{"compound": "Ga4N2PAs", "space_group": "Pm", "system": "neutral antisite gallium on the arsenic sublattice, 32-atom supercell", "method": "HISS", "density of states within about 0.4 eV of the Fermi energy [states/eV per atom]": 0.057}
{"compound": "orthorhombic lanthanum cuprate", "system": "sulfur substitutional on oxygen (6-fold site), substituted fraction x = 1/16", "method": "DFT (r2SCAN)", "density of states within about 0.4 eV of the Fermi energy [states/eV per atom]": 0.136}
{"compound": "CsRbCaH4", "space_group": "Cmcm", "method": "GW (G₀W₀@HSE06)", "calculated energy gap [eV]": 5.93}
{"compound": "RuRh4Al5 (110) surface", "space_group": "P4/mmm", "system": "film 6.3 angstroms in thickness", "method": "r2SCAN+SOC", "density of states within about 0.2 eV of the Fermi energy [states/eV per atom]": 0.473}